First-principles data

Compound	Space group	System	Method	Result
rhombohedral Li$_{2}$TaNbO$_{6}$(11$\bar{2}$0) surface	R$\bar{3}$, rhombohedral	slab thickness = 10.3 Å	PBEsol	surface energy γ 1.10 J/m2
AlInO3	P63/mmc	(10-10) surface, 8.5 Å film	PBE	calculated direct band gap 1.574 eV
hexagonal Al$_{4}$P$_{2}$S$_{3}$(11$\bar{2}$0) surface	P$\bar{6}$m2, hexagonal	slab thickness = 7.5 Å	PBE	near-Fermi-level density of states (DOS, window half-width ≈ 0.2 eV) 0.499 states/eV per atom
NbWC2	P4/mmm	-	PET-OMat-S (machine-learned potential)	ΔH$_{mix}$ relative to NbC (Fm$\bar{3}$m) and WC (Fm$\bar{3}$m) 7.339 meV per atom
tetragonal potassium trifluoroferrate(II) (KFeF$_{3}$)	I4/mcm, tetragonal	neutral K vacancy (VK), 30-atom supercell	PBEsol	near-Fermi-level density of states (DOS, window half-width ≈ 0.4 eV) 0.643 states/eV per atom; spin polarisation near the Fermi level -99.99 %; total magnetization of the cell 25 μ_B; largest local magnetic moment (spin contribution) 3.489 μ_B
tetragonal HfZr$_{2}$TiO$_{8}$	I$\bar{4}$2m, tetragonal	-	HSEsol	calculated bandgap 5.04 eV
triclinic HfZr$_{3}$O$_{8}$	P1, triclinic	-	r²SCAN+D3(BJ)-ATM	electron effective mass 2.48 m_e
tetragonal RuRhAl$_{2}$	P4/mmm, tetragonal	-	PET-OMAD-S (machine-learned potential)	Voigt–Reuss–Hill shear modulus 111.7 GPa; modulus of elasticity (Hill average) 282.1 GPa; second-order elastic constant C$_{11}$ 348.7 GPa; second-order elastic constant C$_{12}$ 111.8 GPa; second-order elastic constant C$_{13}$ 133.2 GPa; second-order elastic constant C$_{33}$ 330.7 GPa